{"formula": "KIF2", "sg": "R-3m, no. 166", "xc": "PBE+D3(BJ)", "mean electron mass [m_e]": 2.46}
{"formula": "Pt2SSe3", "case": "nanosheet", "xc": "r2SCAN+rVV10", "remark": "doubtful", "hole mass (harmonic mean over directions) [m_e]": 2.620}
{"formula": "TaTiO4", "sg": "Cmmm, no. 65", "case": "-0.75% isotropic strain within the (100) plane", "xc": "WC", "density of states within about 0.2 eV of the Fermi level [states/eV per atom]": 0.533, "spin polarisation near the Fermi level [%]": 44.54, "largest spin moment on one atom [μB]": 0.417}
{"formula": "TlBi", "sg": "Pm-3m, no. 221", "case": "at 1.5 GPa", "xc": "PET-OMAD-S (machine-learned potential)", "volume [Å³/atom]": 28.5}